Computed values

1. hexagonal diamond Sn (P63/mmc), (0001) surface, 7.6 Å film, hydrogen-capped: r2SCAN γ (relative to bulk and molecular H2) 0.393 J/m²
2. 2H-SiC (P63mc, #186), (10-10) surface plane, 5.3 Å film, hydrogen-capped: r2SCAN γ (relative to bulk and molecular H2) 0.007 J/m²
3. SnSi2Ge3 (P3m1, #156), (11-20) surface plane, 4.1 Å film, hydrogen-capped: PBE (remark: doubtful: it includes the strain energy of another functional's geometry) γ (relative to bulk and molecular H2) 0.227 J/m²
4. Ge3Sn (P3m1, #156), (11-20) surface plane, 8.3 Å film, hydrogen-capped: r²SCAN+SOC (remark: doubtful: it includes the strain energy of another functional's geometry) γ (relative to bulk and molecular H2) 0.315 J/m²
5. SiGe (Ama2, #40), (010) surface plane, 11.1 Å film, hydrogen-capped: SCAN (remark: doubtful: it includes the strain energy of another functional's geometry) γ (relative to bulk and molecular H2) 0.550 J/m²
6. SiSn (Pmma, #51), (001) surface plane, 12.2 Å film, hydrogen-capped: r2SCAN γ (relative to bulk and molecular H2) 0.923 J/m²
7. SnSi3 (C2/m), (110) surface, 11.6 Å film, hydrogen-capped: MACE-MPA-0 (machine-learned potential) γ (relative to bulk and molecular H2) 0.148 J/m²
8. SnGe (R-3m, #166), (0001) surface plane, 7.2 Å film, hydrogen-capped: r2SCAN (remark: doubtful: it includes the strain energy of another functional's geometry) γ (relative to bulk and molecular H2) 0.422 J/m²
9. Ge, (111) surface plane, 6.6 Å film, hydrogen-capped: LDA γ (relative to bulk and molecular H2) 0.161 J/m²
10. Si-III, (110) surface plane, 14.1 Å film, hydrogen-capped: RPBE (remark: doubtful: it includes the strain energy of another functional's geometry) γ (relative to bulk and molecular H2) 0.139 J/m²
11. GeSi5 (Imm2, #44), (100) surface plane, 5.8 Å film, hydrogen-capped: PBEsol γ (relative to bulk and molecular H2) 0.206 J/m²
12. Sn2SiGe3 (Cm), (010) surface, 6.3 Å film, hydrogen-capped: PBE+D3(BJ) (remark: doubtful: it includes the strain energy of another functional's geometry) γ (relative to bulk and molecular H2) 0.503 J/m²
13. lonsdaleite (C), (10-10) surface plane, 4.3 Å film, hydrogen-capped: PBE+D3(BJ) γ (relative to bulk and molecular H2) -0.480 J/m²
14. Si3GeSn2 (P3m1, #156), (11-20) surface plane, 8.2 Å film, hydrogen-capped: PET-OMAD-S (machine-learned potential) γ (relative to bulk and molecular H2) 0.086 J/m²
15. GeSi2 (C2/m, #12), (001) surface plane, 13.5 Å film, hydrogen-capped: MACE-MPA-0 (machine-learned potential) γ (relative to bulk and molecular H2) 0.224 J/m²
16. GeSi3 (Pmc21, #26), (010) surface plane, 20.1 Å film, hydrogen-capped: r2SCAN γ (relative to bulk and molecular H2) 0.226 J/m²